Calculated properties

trigonal LaRhSn (P31m) / DFT-PBEsol / DOS near EF (about ±0.4 eV) 0.616 states/eV per atom
tetragonal V5Sb4 (I4/m), Mo(V) (12-fold site), sublattice concentration 1/15 / DFT-PBEsol / DOS near EF (about ±0.4 eV) 0.693 states/eV per atom
tetragonal ordered WGe0.2Si1.8 (I4mm), Nb(W) (site 1 of 5), 10% Nb-doped / r²SCAN+SOC / DOS near EF (about ±0.4 eV) 0.164 states/eV per atom
Ti2CuAl3 (R-3m) / DFT-PBEsol / DOS near EF (about ±0.4 eV) 0.869 states/eV per atom
trigonal HfZrTi4N6 (P3m1), F(N) (site 2 of 6), sublattice concentration 1/24 / TM / DOS near EF (about ±0.4 eV) 0.407 states/eV per atom
hexagonal Zr3N2S (P63/mmc) / r²SCAN+SOC / DOS near EF (about ±0.4 eV) 0.282 states/eV per atom
trigonal Ti10Ga6C (P-31m), Ta(Ti) (site 1 of 3), 5% Ta-doped / DFT (r2SCAN) / DOS near EF (about ±0.4 eV) 0.809 states/eV per atom
trigonal Sc6Sn2S (P-3m1) / SCAN / DOS near EF (about ±0.4 eV) 1.013 states/eV per atom
hexagonal Ti2SnN (P63/mmc) / SCAN+rVV10 / DOS near EF (about ±0.4 eV) 0.623 states/eV per atom
tetragonal Ca2RuNiGe2 (P-4m2), neutral Ge(Ca), cell size N_atoms = 24 / DFT (r2SCAN) / DOS near EF (about ±0.4 eV) 0.551 states/eV per atom
tetragonal Sc5Sn2Sb (I4/mcm) / hybrid DFT (HSE06) / DOS near EF (about ±0.4 eV) 0.836 states/eV per atom
HfRhPtAl (I-4m2) / DFT-PBEsol / DOS near EF (about ±0.4 eV) 0.328 states/eV per atom
TaFePt14 (P4/mmm) / vdW-DF2 / DOS near EF (about ±0.4 eV) 1.057 states/eV per atom / DOS spin polarization near EF -5.08 % / maximum atom-resolved spin moment 3.043 Bohr magnetons
Ag5CuSn2 (Fmm2), Zn substituting for Ag (site 2 of 5), 1 in 20 / r²SCAN+rVV10 / DOS near EF (about ±0.4 eV) 0.248 states/eV per atom
MgFe3C (R-3m), P substituting for C, 1 in 7 / DFT-PBEsol / DOS near EF (about ±0.4 eV) 0.855 states/eV per atom / DOS spin polarization near EF -46.95 % / total magnetic moment per cell 27.53 Bohr magnetons / maximum atom-resolved spin moment 1.414 Bohr magnetons
rhombohedral Ti2Zr2MoC5 (R3m), neutral Zr(Ti) (site 2 of 2), cell size N_atoms = 40 / r²SCAN+D3(BJ) / DOS near EF (about ±0.4 eV) 0.227 states/eV per atom
monoclinic MnCoFe4Pt2Pd2Ni2 (Pm) / DFT-PBEsol / DOS near EF (about ±0.4 eV) 1.083 states/eV per atom / DOS spin polarization near EF -34.51 % / maximum atom-resolved spin moment 2.898 Bohr magnetons / MnCoFe6Pd2Ni2–MnCoPt6Pd2Ni2 mixing energy (Pm endmembers as reference) 14.42 meV/atom
orthorhombic CaHf2Ir2 (Fmmm) / DFT (LDA) / DOS near EF (about ±0.4 eV) 0.610 states/eV per atom
NiAs-type aluminum arsenide, Na(Al), sublattice concentration 1/18 / BEEF-vdW / DOS near EF (about ±0.4 eV) 0.328 states/eV per atom
Ca4Zr3TaN8 (R-3m), W substituting for Zr, 1 in 6 / optB88-vdW / DOS near EF (about ±0.4 eV) 0.213 states/eV per atom
MgCr6P4 (P-6m2) / HISS / DOS near EF (about ±0.4 eV) 0.256 states/eV per atom / DOS spin polarization near EF -48.19 % / maximum atom-resolved spin moment 2.537 Bohr magnetons
cubic Zr3V3C (Fd-3m) / hybrid DFT (HSE06) / DOS near EF (about ±0.4 eV) 0.982 states/eV per atom
Ti4Rh2Pt2Cu3AgAl4 (I-42m) / r²SCAN-L / DOS near EF (about ±0.4 eV) 0.574 states/eV per atom
SrFeCr2O8 (P-3) / hybrid DFT (HSE06) / DOS near EF (about ±0.4 eV) 0.190 states/eV per atom / DOS spin polarization near EF -100 % / maximum atom-resolved spin moment 4.003 Bohr magnetons
hexagonal Hf2Pt3Pd3 (P63/mmc), neutral V(Hf) (site 1 of 2), cell size N_atoms = 32 / mBEEF / DOS near EF (about ±0.4 eV) 0.490 states/eV per atom
tetragonal V4MnAl (P4/mmm), Zr(V) (next to 4 Al, 1 Mn and 9 V), sublattice concentration 1/16 / MS0 / DOS near EF (about ±0.4 eV) 1.010 states/eV per atom
monoclinic Zr4Rh3Co (Pm) / r²SCAN+rVV10 / DOS near EF (about ±0.4 eV) 0.607 states/eV per atom
trigonal Zr3Ta2AlC2 (P3m1), neutral V(Zr) (site 3 of 3), cell size N_atoms = 32 / DFT (r2SCAN) / DOS near EF (about ±0.4 eV) 0.576 states/eV per atom
monoclinic Ag5Al7 (P2/m), Si(Al) (next to 7 Ag and 5 Al), sublattice concentration 1/14 / DFT (r2SCAN) / DOS near EF (about ±0.4 eV) 0.306 states/eV per atom
tetragonal HfRh4Zn2Si (P4/mmm), Ge(Si), sublattice concentration 1/4 / hybrid DFT (HSE06) / DOS near EF (about ±0.4 eV) 0.183 states/eV per atom
hexagonal BaPd2Al3 (P6/mmm), Cu(Pd), sublattice concentration 1/12 / hybrid DFT (HSE06) / DOS near EF (about ±0.4 eV) 0.512 states/eV per atom
hexagonal Ti2Cu3Al (P63/mmc) / hybrid DFT (HSE06) / DOS near EF (about ±0.4 eV) 0.403 states/eV per atom / DOS spin polarization near EF -2.77 % / maximum atom-resolved spin moment 1.338 Bohr magnetons